Simulation summary

CCo$_{3}$Ir (Pm$\bar{3}$m, No. 221) by DFT-LDA → magnetic moment per atom 0.36 μ_B/atom
AlAs$_{3}$GaIn (P3m1, No. 156), (11$\bar{2}$0) facet, 6.2 Å thick film by GGA-PBEsol → E$_{surf}$ 0.69 J m-2
O$_{6}$Sr$_{2}$TeZn (Fm$\bar{3}$m, No. 225) by GGA-PBEsol (remark: doubtful) → hole effective mass (harmonic mean over directions) 1.071 m_e
GeSb2Te4 (R-3m), neutral Te vacancy (next to 3 Ge and 3 Te), 28-atom cell by r²SCAN → DOS near E$_{F}$ (about ±0.4 eV) 0.480 states/eV per atom
ordered W$_{0.75}$Mo$_{0.25}$O$_{3}$ (P4, No. 75), substitutional tantalum impurity at the tungsten site (site 1 of 3), site fraction 1/6 by GGA-PBE → computed widest band gap in the vicinity of the Fermi level 0.277 eV, computed electronic gap between occupied and empty levels 0.000 eV
zinc-blende GaBi (F-43m), (110) surface, 6.8 Å film by PBE+D3(BJ) → DOS near E$_{F}$ (about ±0.2 eV) 0.130 states/eV per atom
CrKP$_{2}$S$_{7}$ (C2, No. 5), substitutional arsenic impurity at the sulfur site (site 4 of 4), 14.3% As doping by rev-vdW-DF2+U → cell spin magnetic moment 2 Bohr magnetons, maximum local spin moment 3.191 Bohr magnetons
ordered Ga$_{0.6}$Al$_{0.4}$P$_{0.8}$As$_{0.2}$ (Imm2, No. 44), neutral gallium-site vacancy (next to 1 As and 3 P), calculated in a cell of 30 atoms by rSCAN (remark: doubtful: the moment doesn't fit the electron count, so bands are partly filled on this k-mesh) → computed widest band gap in the vicinity of the Fermi level 1.299 eV, computed electronic gap between occupied and empty levels 0.000 eV
ordered PbS$_{0.25}$Se$_{0.5}$Te$_{0.25}$ (C2/m, No. 12), (100) facet, 21.3 Å thick film by GGA-PBE → ionization potential (IP) 5.06 eV
CoNi$_{2}$Pd$_{3}$ (C2/m, No. 12), (100) facet, 19.2 Å thick film by DFT-LDA → electron work function 5.40 eV
ordered Sc$_{0.8}$Al$_{0.2}$N (C2/m, No. 12), neutral nitrogen self-interstitial, 30-site supercell, all Δμ = 0 relative to the elemental phases by MACE-MPA-0 (machine-learned potential) → energy of formation 3.06 eV
AgCu2Sn, (100) film, about 9 Å thick (on the ordered crystal's own axes), with Al for the outermost Sn by GGA-PBE → electron work function 4.60 eV
SiTi (Fm$\bar{3}$m, No. 225), (110) facet, 9.0 Å thick film by r²SCAN → DOS near E$_{F}$ (about ±0.2 eV) 0.596 states/eV per atom
HfPt$_{2}$Se$_{6}$ (C2/m, No. 12), nanosheet, number of layers: 1 by GGA-PBE (remark: doubtful: it includes the strain energy of another functional's geometry) → E$_{form}$ -0.69 eV atom⁻¹
anatase O$_{2}$Ti by RPBE (remark: doubtful: it includes the strain energy of another functional's geometry) → E$_{form}$ -2.89 eV atom⁻¹; vs lab value: formation enthalpy = -939.7 kJ/mol (anatase, 298 K)
NiRuSi$_{4}$ (P4/mmm, No. 123), (101) facet, 9.6 Å thick film by r²SCAN → electron work function 5.15 eV
Nb3Ir (Pm-3n), neutral Nb vacancy, 32-atom cell by r²SCAN → average outward displacement of the defect's nearest neighbors -0.029 angstrom, maximum host-atom displacement 0.157 angstrom
Al$_{2}$AsGaSb$_{2}$ (P3m1, No. 156) by PET-OMat-S (machine-learned potential) → frequency of the lowest Γ-point optical mode (negative values denote imaginary frequencies) 43.39 cm⁻¹
ordered Mo$_{0.5}$W$_{0.5}$N (P$\bar{6}$m2, No. 187), (11$\bar{2}$0) facet, 7.1 Å thick film by r²SCAN → average nearest-neighbor distance 2.112 angstrom, z$_{max}$ − z$_{min}$ of the slab's atomic positions 5.604 angstrom, shortest interatomic distance 2.063 angstrom
Al12NbTiW2 (Fmmm, #69), Hg dopant on an Al site (next to 8 Al, 1 Nb, 1 Ti and 2 W), 1 out of 24 by DFT-LDA (remark: doubtful: the average over energy may be far from the value at the Fermi level itself, and can even change the other way) → DOS near E$_{F}$ (about ±0.4 eV) 0.329 states/eV per atom
ordered YAl$_{0.5}$In$_{0.5}$N$_{2}$ (Pmm2, No. 25) by HSE06@PBE → computed bandgap energy 2.50 eV
Fe$_{2}$S$_{3}$ (R$\bar{3}$c, No. 167), (0001) facet, 9.1 Å thick film by DFT-LDA (remark: doubtful) → electron work function 5.14 eV
TiMoS2Se2 (P-6m2), neutral Se vacancy, 24-atom cell, from the pure elements by MACE-MPA-0 (machine-learned potential) (remark: doubtful: it includes the strain energy of another functional's geometry) → energy of formation 2.40 eV
AlNi (R$\bar{3}$m, No. 166) by MACE-MPA-0 (machine-learned potential) → E$_{form}$ -0.41 eV atom⁻¹; vs lab value: AlNi (Pm-3m): formation enthalpy = -117.6 kJ/mol (298 K)
scheelite-type PbWO4 (I41/a), (001) surface, 11.9 Å film by HSE06@PBE → ionization potential (IP) 7.87 eV
Cu$_{2}$Mn (P$\bar{3}$m1, No. 164), (0001) facet, 18.7 Å thick film by r²SCAN (remark: doubtful) → computed bandgap energy 0.00 eV
HfSnS2Se2 (Pm), Ti substituting for Hf, 1 in 4 by DFT-LDA → computed electronic gap between occupied and empty levels 0.000 eV
CuSe (P6$_{3}$/mmc, No. 194), (10$\bar{1}$0) facet, 10.1 Å thick film by DFT-LDA → DOS near E$_{F}$ (about ±0.2 eV) 0.770 states/eV per atom
AsNbSi (P4/nmm, No. 129), (100) facet, 8.8 Å thick film by r²SCAN → electron work function 4.54 eV
ordered GaSe$_{0.5}$S$_{0.5}$, nanosheet by HSE → computed widest band gap in the vicinity of the Fermi level 3.171 eV, computed electronic gap between occupied and empty levels 3.171 eV
LaYCl6 (P-6) by DFT-LDA (remark: doubtful) → hole effective mass (harmonic mean over directions) 1.745 m_e
zinc-blende GaN (F-43m) by HSE06@PBE → computed widest band gap in the vicinity of the Fermi level 3.040 eV, computed electronic gap between occupied and empty levels 3.040 eV; vs lab value: band gap = 3.3 eV (cubic)